Formula; Space group; Case; Theory; Remark; Result
Ga3NAs2; Cm; -; RPBE; -; near-Fermi-level density of states (DOS, window half-width ≈ 0.4 eV) 0.058 states/eV per atom
Sn2Si5; R3m; neutral Si vacancy (site 1 of 10), 42-atom cell; r²SCAN; -; near-Fermi-level density of states (DOS, window half-width ≈ 0.4 eV) 0.158 states/eV per atom
TiNbB4; P-3m1; neutral Nb vacancy, 54-atom cell; vdW-DF-cx; -; near-Fermi-level density of states (DOS, window half-width ≈ 0.4 eV) 0.205 states/eV per atom
hexagonal manganese(II) telluride(11-20) surface; -; 6.3 Å thick layer; PBEsol; not the ground state; "near-Fermi-level density of states (DOS, window half-width ≈ 0.4 eV) 0.650 states/eV per atom; spin polarization P close to the Fermi level -2.97 %; highest spin moment of any atom 3.942 Bohr magnetons"
PtSeTe; P3m1; -; PBE; -; near-Fermi-level density of states (DOS, window half-width ≈ 0.4 eV) 0.313 states/eV per atom
Al9Nb3Ti4; P4/mmm; -; LDA; -; near-Fermi-level density of states (DOS, window half-width ≈ 0.4 eV) 0.656 states/eV per atom
FeCo3PtNi3; P-4m2; -; LDA; -; "near-Fermi-level density of states (DOS, window half-width ≈ 0.4 eV) 1.172 states/eV per atom; spin polarization P close to the Fermi level -47.62 %; highest spin moment of any atom 2.606 Bohr magnetons"
B2 NiAl; Pm-3m; -; r²SCAN; -; "near-Fermi-level density of states (DOS, window half-width ≈ 0.4 eV) 0.422 states/eV per atom; largest normal-mode wavenumber at the simulation cell's Brillouin-zone center 362.8 cm-1"
GaZn2Li2Sb; Pm; point defect Ga_{Sb}^{×} (next to 6 Li and 5 Zn), 36-site supercell; r2SCAN+SOC; -; near-Fermi-level density of states (DOS, window half-width ≈ 0.4 eV) 0.227 states/eV per atom
Sn3Ag12Sb; Pmm2; -; r²SCAN; -; near-Fermi-level density of states (DOS, window half-width ≈ 0.4 eV) 0.252 states/eV per atom
TiVC2; P4/mmm; Mn substituting for Ti, 1 in 8; r²SCAN; -; "near-Fermi-level density of states (DOS, window half-width ≈ 0.4 eV) 0.395 states/eV per atom; spin polarization P close to the Fermi level 2.71 %; M_tot per cell 2.686 Bohr magnetons; highest spin moment of any atom 2.279 Bohr magnetons"
ordered W0.625Mo0.375; C2/m; point defect Re_{Mo} (next to 4 Mo and 4 W), 11.1% Re-doped; PBEsol; -; near-Fermi-level density of states (DOS, window half-width ≈ 0.4 eV) 0.564 states/eV per atom
Au5Sr; P6/mmm; point defect V_{Au}^{×} (6-fold site), 36-site supercell; PBE+D3(BJ); -; near-Fermi-level density of states (DOS, window half-width ≈ 0.4 eV) 0.343 states/eV per atom
W2CSi; P63/mmc; point defect V_{Si}^{×}, 32-site supercell; r²SCAN; doubtful: the cells may differ in a second way, such as a distortion that only some of them made, so their differences needn't come from the stated change; near-Fermi-level density of states (DOS, window half-width ≈ 0.4 eV) 0.410 states/eV per atom
CdCuBe4; F-43m; point defect V_{Be}^{×}, 24-site supercell; PBE; doubtful; near-Fermi-level density of states (DOS, window half-width ≈ 0.4 eV) 0.145 states/eV per atom
Ir4C; Pm-3m; -; optB88-vdW; -; near-Fermi-level density of states (DOS, window half-width ≈ 0.4 eV) 1.201 states/eV per atom
AlCu2Ag2; I4mm; point defect Al_{Cu}^{×} (13-fold site), 25-site supercell; LDA; -; near-Fermi-level density of states (DOS, window half-width ≈ 0.4 eV) 0.259 states/eV per atom
NbWSe2Te2; P-6m2; -; r2SCAN+D3(BJ); doubtful; near-Fermi-level density of states (DOS, window half-width ≈ 0.4 eV) 0.471 states/eV per atom
MgB2Si2; P21/c; point defect V_{Si}^{×}, 30-site supercell; PBEsol; -; near-Fermi-level density of states (DOS, window half-width ≈ 0.4 eV) 0.325 states/eV per atom
Si2CGe; R3m; point defect Ge_{Si}^{×} (4-fold site), +0.5% biaxial strain in the (0001) plane of the ordered structure, 28-atom supercell; GFN1-xTB (tight binding); -; near-Fermi-level density of states (DOS, window half-width ≈ 0.4 eV) 0.179 states/eV per atom
SnSi4C3Ge2; P3m1; neutral Si-on-Ge antisite (3-fold site), 30-atom cell; optB88-vdW; -; near-Fermi-level density of states (DOS, window half-width ≈ 0.4 eV) 0.119 states/eV per atom
ordered Si0.5Sn0.5; P3m1; point defect Bi_{Sn} (site 1 of 3), substituted fraction x = 1/12; AM05; doubtful; near-Fermi-level density of states (DOS, window half-width ≈ 0.4 eV) 0.229 states/eV per atom
BaSrZrRuO6; Cm; -; PBE; -; "near-Fermi-level density of states (DOS, window half-width ≈ 0.4 eV) 0.208 states/eV per atom; spin polarization P close to the Fermi level -45.11 %; highest spin moment of any atom 1.406 Bohr magnetons; excess enthalpy over a mechanical mixture of C2/m Ba2ZrRuO6 and C2/m Sr2ZrRuO6 5.668 meV per atom"
pyrite-type NiS2; Pa-3; Sn substituting for Ni, 1 in 8; PBE; -; near-Fermi-level density of states (DOS, window half-width ≈ 0.4 eV) 0.684 states/eV per atom